Simulation summary

crystal	symmetry	case	theory	remark	formation energy E_f [eV]
Hf2V2GeSi	No. 99	neutral H interstitial defect, 24-atom cell, from the pure elements	r²SCAN	-	-0.34
MgCdZn4O6	Pmm2	neutral O vacancy (next to 1 Mg and 3 Zn), 24-atom cell, from the pure elements	r²SCAN	doubtful: it includes the strain energy of another functional's geometry	4.71
CoNi	No. 166	neutral Ni-site vacancy, 32-atom cell, Ni-rich	r²SCAN	-	1.71
4H-ZnS	-	neutral S-site vacancy (site 1 of 2), 32-atom cell, Zn-rich	GGA-PBEsol	-	2.11
Li2Si	No. 166	neutral Si antisite on the Li site (11-fold site), 24-atom cell, Si-rich	GGA-PBEsol	-	0.79
elpasolite Cs2AgInCl6	-	neutral Cs-site vacancy, 30-atom cell, from the pure elements	GGA-PBEsol	-	4.81
RhPt	No. 166	neutral Pt antisite on the Rh site, 32-atom cell, Pt-rich	rSCAN	doubtful: it includes the strain energy of another functional's geometry	0.04
LaYAl2O6	No. 155	neutral O-site vacancy (6-fold site), 40-atom cell, from the pure elements	GGA-PBEsol	doubtful: it includes the strain energy of another functional's geometry	6.35
Na2MnCl4	No. 55	neutral Cl-site vacancy (5-fold site), 28-atom cell, from the pure elements	PET-OMat-S (machine-learned potential)	-	3.64
ScCu3In2O6	No. 12	neutral In-site vacancy, 36-atom cell, from the pure elements	r²SCAN	doubtful: it includes the strain energy of another functional's geometry	5.32
La2MnSb4	No. 115	neutral interstitial La, 28-atom cell, from the pure elements	r²SCAN	-	0.17
BaPbZr2O6	No. 25	neutral O-site vacancy (2-fold site), 30-atom cell, from the pure elements	SevenNet-0 (machine-learned potential)	-	5.15
W3MoSe5Te3	No. 156	neutral Te-site vacancy (site 1 of 3), 36-atom cell, from the pure elements	PET-OMAD-S (machine-learned potential)	doubtful: it includes the strain energy of another functional's geometry	2.27
wolframite InTaO4	P2/c	neutral Ta vacancy, 24-atom cell, from the pure elements	GGA-PBEsol	doubtful: it includes the strain energy of another functional's geometry	18.08
HfZrGe2O8	No. 5	neutral Hf antisite on the Ge site (site 2 of 2), 24-atom cell, from the pure elements	r²SCAN	doubtful	-5.38
InGaTe2	No. 187	neutral Ga-site vacancy, 32-atom cell, from the pure elements	MACE-MPA-0+D3(BJ) (machine-learned potential)	-	1.53
CsCl-type TiFe	-	neutral Fe-site vacancy, 32-atom cell, Ti-rich	r²SCAN	doubtful: it includes the strain energy of another functional's geometry	1.11
K5RbS6	Amm2	neutral S vacancy (site 1 of 2), 36-atom cell, from the pure elements	SevenNet-0+D3(BJ) (machine-learned potential)	-	0.95
TaMoSSe3	P3m1	neutral Mo vacancy, 24-atom cell, from the pure elements	DFT-LDA	doubtful: it includes the strain energy of another functional's geometry	5.78
InGa3Sb4	No. 115	neutral Sb antisite on the Ga site (site 1 of 2), 32-atom cell, from the pure elements	MACE-MPA-0 (machine-learned potential)	-	1.04
AlIn3S6	No. 146	neutral S-site vacancy (site 1 of 2), 30-atom cell, from the pure elements	GGA-PBEsol	-	2.15
Hf3ZrO8	Pmm2	neutral O vacancy (site 1 of 6), 48-atom cell, from the pure elements	MACE-MPA-0 (machine-learned potential)	-	4.25
MgZn5O6	No. 146	neutral Zn-site vacancy (site 1 of 3), 24-atom cell, from the pure elements	MACE-MPA-0 (machine-learned potential)	-	4.79
Hf2ZrCN2	No. 164	neutral C antisite on the N site, 24-atom cell, from the pure elements	r²SCAN	-	1.48
Li2CdGeO4	No. 20	neutral O-site vacancy (next to 1 Ge), 32-atom cell, from the pure elements	GGA-PBE	-	3.24
Ga4As3P	No. 215	neutral As-site vacancy, 32-atom cell, from the pure elements	PBEsol+D3	doubtful: it includes the strain energy of another functional's geometry	3.61
YB6	No. 221	neutral C interstitial defect, 28-atom cell, B-rich	GGA-PBEsol	-	3.43
w-BN	-	neutral N-site vacancy, 48-atom cell, B-rich	optB86b-vdW	doubtful: it includes the strain energy of another functional's geometry	5.36
stannite Cu2CdSnS4	No. 121	neutral Cd-site vacancy, 32-atom cell, from the pure elements	r²SCAN+rVV10	-	2.28
HfSiC2	No. 156	neutral Si-site vacancy (site 1 of 3), 36-atom cell, from the pure elements	MACE-MPA-0 (machine-learned potential)	-	5.09
SnGeSi4	No. 44	neutral Si-site vacancy (next to 2 Ge and 2 Si), 30-atom cell, from the pure elements	r²SCAN	doubtful: it includes the strain energy of another functional's geometry	3.50
Mg2CdZnTe4	No. 6	neutral Te-site vacancy (next to 1 Cd, 1 Mg and 2 Zn), 32-atom cell, from the pure elements	MACE-MPA-0+D3(BJ) (machine-learned potential)	-	3.12